Formula	Space group	Method	Result
hexagonal Hf9Re4Fe	No. 194	r2SCAN meta-GGA	average QTAIM atomic volume of Hf 17.0 Å3; average QTAIM atomic volume of Re 22.8 Å3; average QTAIM atomic volume of Fe 22.0 Å3
tetragonal La2ScPd4Sb3	No. 115	r2SCAN meta-GGA	ε″ (interband, 3 eV) 11; ε″ (interband, 5 eV) 7.4
rhombohedral Pd3Se4	No. 166	r2SCAN+rVV10	density of electronic states at εF 0.36 per eV per atom
rhombohedral SnSbAsSe	No. 160	r2SCAN+rVV10	ΔE(VB1–VB2) 0.29 eV
Sn3As2P	I4/mmm	r2SCAN meta-GGA	occupied As 4p band center relative to the Fermi level -3.33 eV; number of 3p electrons per phosphorus atom in filled states 3.7; occupied P 3p band center relative to the Fermi level -3.28 eV
tetragonal BaPdAuGaSn	No. 129	r2SCAN meta-GGA	unscreened Drude plasma frequency ħω_p 4.37 eV; minimum unscreened plasma energy over polarizations 3.00 eV; lowest plasmon frequency 11.27 eV; Q_LSP (−ε′/ε″) at 633 nm 0.73; solar-weighted absorptance of an optically thick sample 37 %; luminous transmittance T_lum for a 10 nm thin film 38 %
Li3YI6	C2	r2SCAN+rVV10	K0 16 GPa
cubic VMnFeRu	No. 216	r2SCAN meta-GGA	Mn–Fe nearest-neighbor distance 2.56 Å; V–Ru nearest-neighbor distance 2.56 Å
triclinic Ba13Mg2	No. 2	r2SCAN meta-GGA	volume 61 Å3/atom
monoclinic Na6H5Cl	No. 12	r2SCAN meta-GGA	average QTAIM atomic volume of Na 9.9 Å3; average QTAIM atomic volume of H 19.1 Å3; average QTAIM atomic volume of Cl 32.4 Å3
hexagonal Ba6PdSb2	No. 189	r2SCAN+rVV10	bulk modulus B 24.3 GPa
La2RuAu	P4/mmm	r2SCAN meta-GGA	optical reflectivity R at 450 nm 53 %; optical reflectivity R at 550 nm 55 %; optical reflectivity R at 633 nm 53 %; optical reflectivity R at 650 nm 53 %
trigonal NaVTeO6	No. 163	r2SCAN meta-GGA	average QTAIM atomic volume of Na 8.8 Å3; average QTAIM atomic volume of V 6.2 Å3; average QTAIM atomic volume of Te 8.7 Å3; average QTAIM atomic volume of O 15.0 Å3
monoclinic Y4BiSbSe2	No. 10	r2SCAN+rVV10	number of 4d electrons per yttrium atom in filled states 2.1; number of 6s electrons per bismuth atom in filled states 1.6; occupied Bi 6s band center relative to the Fermi level -11.48 eV; number of 6p electrons per bismuth atom in filled states 3.8; occupied Bi 6p band center relative to the Fermi level -2.80 eV; number of 5s electrons per antimony atom in filled states 1.5
monoclinic Y4AuTeSe2	No. 10	r2SCAN+rVV10	bare plasma frequency ωpl 2.98 eV; root-mean-square Fermi velocity 4.18 ×10⁵ m/s; product of resistivity and mean free path 25.0 ×10⁻¹⁶ Ω m²; min. plasma freq. 2.46 eV; max. plasma freq. 3.25 eV; ρλ product along the best axis 21.2 ×10⁻¹⁶ Ω m²
tetragonal FeCu3	No. 123	r2SCAN meta-GGA	ε″ (interband, 3 eV) 10; ε″ (interband, 5 eV) 5.7